## Pd3Au2CuSn6 in #164, point defect Ga_{Au}, 16.7% Ga substitution
DFT-PBE results
unit cell dimension a: 4.225 angstrom
c: 16.63 angstrom
avg. dopant–NN distance (8 neighbors): 2.869 angstrom
per-atom volume change ΔV/V_0: 0.175 %

## barium zirconate in #194, point defect N_{O} (6-fold site), sublattice concentration 1/18
DFT-PBEsol results
unit cell dimension a: 5.968 angstrom
c: 14.74 angstrom
avg. dopant–NN distance (2 neighbors): 2.218 angstrom
per-atom volume change ΔV/V_0: -0.076 %

## Li2NbBiO6 in #148
DFT-PBEsol results
unit cell dimension a: 5.210 angstrom
c: 14.31 angstrom

## Sn2Si3Ge5 in #5, point defect C_{Ge} (site 2 of 3), 10% C substitution
DFT-r2SCAN results
unit cell dimension a: 12.64 angstrom
lattice parameter b: 5.658 angstrom
c: 8.871 angstrom
avg. dopant–NN distance (4 neighbors): 2.121 angstrom
per-atom volume change ΔV/V_0: -6.110 %

## W2Se3Te, two-dimensional structure
DFT-r2SCAN results
unit cell dimension a: 3.376 angstrom
lattice parameter b: 5.836 angstrom
mean nearest-neighbor separation: 2.566 angstrom
thickness excluding van der Waals radii: 3.536 angstrom
average distance d_avg from W to the 6 nearest atoms: 2.585 angstrom

## Nb in Im-3m, Pb substituting for Nb, 1 in 32
DFT-r2SCAN results
unit cell dimension a: 3.312 angstrom
avg. dopant–NN distance (8 neighbors): 2.951 angstrom
per-atom volume change ΔV/V_0: 0.854 %

## wurtzite AlAs in P63mc, Pb substituting for Al, 12.5% Pb
DFT (LDA) results
unit cell dimension a: 4.050 angstrom
c: 6.626 angstrom
avg. dopant–NN distance (4 neighbors): 2.718 angstrom
per-atom volume change ΔV/V_0: 4.666 %

## RhCd2 in #123, point defect Pd_{Rh}, doped with 12.5% palladium and biaxially strained by -0.8% in the (001) plane
DFT-PBEsol results
unit cell dimension a: 4.480 angstrom
c: 3.019 angstrom
avg. dopant–NN distance (10 neighbors): 2.778 angstrom
per-atom volume change ΔV/V_0: 0.075 %

## PtPdGeSi in Pmn21
DFT-PBE results
unit cell dimension a: 3.597 angstrom
lattice parameter b: 5.801 angstrom
c: 6.137 angstrom
density: 10.43 g/cm^3
mean nearest-neighbor separation: 2.472 angstrom
minimum interatomic distance: 2.437 angstrom

## zincblende copper(I) chloride in #216
DFT-PBEsol results
unit cell dimension a: 5.295 angstrom
density: 4.429 g/cm^3
mean nearest-neighbor separation: 2.293 angstrom
average distance d_avg from Cl to the 4 nearest atoms: 2.293 angstrom
measured: a = 5.42 Å (ZnS type), density = 4.14 g/cm³ (γ, zincblende)

## GaAl2PAs2 in #156
DFT-PBEsol results
unit cell dimension a: 3.964 angstrom
c: 9.698 angstrom
density: 3.832 g/cm^3
mean nearest-neighbor separation: 2.411 angstrom
minimum interatomic distance: 2.375 angstrom

## Zn2SSe in #160, point defect Al_{Zn} (next to 3 S and 1 Se), sublattice concentration 1/14
DFT-PBEsol results
unit cell dimension a: 3.921 angstrom
c: 19.08 angstrom
avg. dopant–NN distance (4 neighbors): 2.349 angstrom
per-atom volume change ΔV/V_0: 1.871 %

## MoSTe in R3m
r2SCAN+D3(BJ) results
unit cell dimension a: 3.350 angstrom
c: 19.50 angstrom
density: 6.718 g/cm^3
mean nearest-neighbor separation: 2.519 angstrom
average layer-to-layer distance: 6.500 angstrom

## NbW2 in #139
DFT-PBE results
unit cell dimension a: 3.217 angstrom
c: 9.688 angstrom

## Li2TaNbO6 in #146, point defect Ti_{Ta}, sublattice concentration 1/4
DFT-PBEsol results
unit cell dimension a: 5.124 angstrom
c: 13.78 angstrom
avg. dopant–NN distance (6 neighbors): 1.972 angstrom
per-atom volume change ΔV/V_0: -0.460 %

## Cu2InGaO4 in #164, point defect Cl_{O} (next to 1 Cu), 25% Cl substitution
DFT-PBE results
unit cell dimension a: 3.221 angstrom
c: 13.19 angstrom
mean dopant–nearest-neighbour distance: 2.117 angstrom
per-atom volume change ΔV/V_0: 15.74 %